{"compound": "LaY2ScBi4", "space_group": "P2/m", "method": "hybrid DFT (HSE06)", "calculated band gap with SOC [eV]": 0.00}
{"compound": "Ir3ZnBa4O12", "space_group": "#166", "method": "DFT (r2SCAN)", "formation energy from the elements [eV per atom]": -1.91}